compound	space group	case	theory	energy to give off solid Ag2S [eV per formula unit of Ag₂S]	mass that the first step gives off as Ag2S [%]	energy to give off solid S [eV per S atom]	mass that the first step gives off as S [%]
monoclinic Ag2SiS3	P21/c	species: Ag2S S, start: crystal	r2SCAN	0.16	72.9	0.53	9.4